DFT results

rev-vdW-DF2 predicts that a bilayer of H-MoSeTe (Te-Mo-Se from the bottom) on H-MoSeTe (Se-Mo-Te from the bottom) in AbA CbC stacking (registry given bottom first, anions in caps) (remark: not checked against measurements; sensitive to the choice of valence shells) has an energy difference ΔE with respect to the AbA BaB stacking order of 50.29 meV per unit cell and an interlayer separation measured between the facing planes of atoms of 3.739 Å. DFT-LDA gives a bilayer of H-MoSTe (S-Mo-Te from the bottom) on H-MoSTe (Te-Mo-S from the bottom) in AbA CbC stacking (registry given bottom first, anions in caps) (remark: not checked against measurements; rough, as the gap is nearly or fully closed) an energy difference ΔE with respect to the AbA BaB stacking order of -13.93 meV per unit cell, an interlayer separation measured between the facing planes of atoms of 2.655 Å, an interlayer shear phonon frequency with the layers treated as rigid of 24.7 cm^-1 and a LB mode frequency (rigid-layer approximation) of 29.5 cm^-1.